Calculated properties

hydroxylated (1̄11) surface of monoclinic HfO₂ with 2.3 terminal OH/nm² and 2.3 bridging OH/nm², band of the Hf-O stretch of O bonded to Hf and Si (the higher in wavenumber of 2 such; one mode per cell) at the reacting site after the step O-H* + SiH3(NSi2H6) → O-SiH3* + disilazane, cell area 1.3 nm² / rev-vdW-DF2 (remark: the product may have lower forms) / average interatomic distance in the bonds that stretch 2.041 Å